hydroxylated α-Al2O3(0001) surface with 5.1 terminal and 5.1 bridging OH groups per nm², Hf atom (bonded to 4 Cl, and to 2 O of the surface) of intact adsorbed HfCl4, at a coverage of 0.73/nm² by PBEsol ΔSCF on r²SCAN+rVV10 geometries (remark: not checked against measurements; a bond of the surface opens; less sure for a transition metal in a compound) -> core-level Hf 4f7/2 binding-energy shift (relative to Hf bonded to 4 Cl in gaseous HfCl4) -0.78 eV
wurtzite GaN, calcium–indium defect pair (CaGa–InGa), charge +1, spin 1, about Cs symmetry, nucleus: Ga with 4 N at 1.92 to 1.96 Å, 1.96 Å from the atom with the most spin, mean of 2 alike by PBEsol on HSE06 geometries -> quadrupole coupling eQVzz/h of ⁶⁹Ga 13.2 MHz, net spin on the atom (in its Voronoi cell) -0.001 electrons
bare β-Si3N4(0001), Si atom (in Cl2Si; bonded to 2 Cl, and to 3 N of the surface) of the adsorbed product of the step SiCl3* → SiCl2* + Cl* (earlier: Si2Cl6 dissociates at its bond to SiCl3; SiCl3 = trichlorosilyl), coverage 0.67 per nm² by r²SCAN on r²SCAN+rVV10 geometries (remark: the surface is metastable, as it has a lower form; the product may have lower forms) -> Bader charge of Si (ground state) 2.91 e, Bader charge of Si (with the core hole, counting its charge) 2.32 e, adsorbate's gain of Bader electrons with the core hole (which overstates the charge transfer) 0.87
reaction Al(CH3)3* → Al(CH3)2* + CH3* on Al/Sc-terminated Al3Sc(111) precovered with 2.5 Me-amd per nm², 2.03 nm² cell, Me-amd: N,N'-dimethylacetamidinate by rev-vdW-DF2 (remark: the barrier may be too high, as the path starts above the reactants' lowest state; the surface itself rearranges; the layer rearranges into a higher form than its reference, and a lower one may exist) -> Al-C distance in the transition state (breaking bond) 2.57 Å, magnitude of the transition state's imaginary frequency (rigid slab) 133 cm-1, net Bader charge on the adsorbate in the transition state -1.00 e, zero-point correction to the forward barrier 0.02 eV
gas-phase abstraction Ti(N(CH3)2)3Cp + OH → Ti(CH3NCH2)(N(CH3)2)2Cp + H2O by collision theory for hard spheres 5 Å across (remark: not checked against measurements; no saddle was found, and the real rate may be far lower) -> log10 of an upper bound on the rate constant in cm³ molecule⁻¹ s⁻¹ (100 °C, high-pressure limit) -9.3, log10 of an upper bound on the rate constant in cm³ molecule⁻¹ s⁻¹ (200 °C, high-pressure limit) -9.2, log10 of an upper bound on the rate constant in cm³ molecule⁻¹ s⁻¹ (300 °C, high-pressure limit) -9.2, log10 of an upper bound on the rate constant in cm³ molecule⁻¹ s⁻¹ (400 °C, high-pressure limit) -9.1
hydroxylated monoclinic HfO2(-111), with 2.3 terminal OH and 2.3 bridging OH per nm², reaction O-H* + VO(OiPr)3 → O-VO(OiPr)2* + iPrOH (first ligand exchange), 1.31 nm² cell by RPBE//r²SCAN+rVV10 (remark: not checked against measurements; includes a rearrangement after desorption) -> desorption energy of the gaseous product -1.40 eV
Ge4SeS3 in P-1, Sb on Ge's site, an ordered alloy, on the 2i site with 3 S neighbours at a mean 2.44 Å by DD-RSH-CAM -> distance from the Sb atom to its nearest neighbour, S (charge +1) 2.49 Å, displacement of the Sb atom from the lattice site (charge +1) 0.04 Å, distance from the Sb atom to its nearest neighbour, S (charge -1) 2.55 Å, displacement of the Sb atom from the lattice site (charge -1) 0.72 Å
atomic H adsorbed on Ru(0001) precovered with 1.3 cod per nm², 1.59 nm² cell, cod: 1,5-cyclooctadiene by rev-vdW-DF2 -> net Bader charge on the adsorbate -0.27 e, work function change on adsorption -0.01 eV, highest harmonic wavenumber of the adsorbate 1091 cm-1
a bilayer of GaSe-type GaInTe2 (Te-In-Ga-Te from the bottom) on GaSe-type GaInTe2 (Te-Ga-In-Te from the bottom) sliding from AbbA BaaB to AbbA CbbC stacking, sites lettered from the bottom, anions in capitals by rev-vdW-DF2 (remark: not checked against measurements; sensitive to the choice of valence shells) -> interlayer binding energy (in AbbA CbbC stacking) 15.99 meV/Å², sliding barrier (out of AbbA CbbC stacking) 22.58 meV per unit cell, sliding barrier per area (out of AbbA CbbC stacking) 1.475 meV/Å², sliding barrier (out of AbbA BaaB stacking) 19.76 meV per unit cell, peak interlayer shear stress (out of AbbA CbbC stacking) 316 MPa
cubic BN (F-43m) with S at 1.56% of the N positions and a dopant density of 1.3 × 10²¹ /cm³, neutral dopants in a periodic supercell, undoped r2SCAN lattice parameters, without SOC by LAK on r²SCAN geometries (remark: the same calculation in HSE06 missed its lab check) -> computed change in the band gap on doping (between the host-like band edges) -0.169 eV
gas-phase protolysis MoO2(acac)2 + CH3OH → MoO2(CH3O)(acac) + Hacac, Hacac: acetylacetone (enol), acac: acetylacetonate by PW6B95-D3(BJ)//ωB97X-D3(BJ) (remark: the same calculation in ωB97M-V missed its lab check on activation energies; the saddle lies below the separated products) -> activation enthalpy at 298 K (from separated reactants, singlet path) -11.0 kJ/mol
HfZrO4 in Pc, Sc on Hf's site next to interstitial H, polar orthorhombic phase, Hf and Zr in alternate (001) planes, charge -1, spin 1/2, about C1 symmetry, nucleus: O with 2 Hf at 2.11 to 2.27 Å and 2 Zr at 2.14 to 2.23 Å, 2.23 Å from the atom with the most spin by r²SCAN on HSE06 geometries (remark: this charge is never the stable one; in a test radical the isotropic part was over 25% off the all-electron value) -> isotropic ¹⁷O hyperfine coupling a -15.5 MHz, axial ¹⁷O hyperfine coupling b (A∥ = a + 2b) -5.80 MHz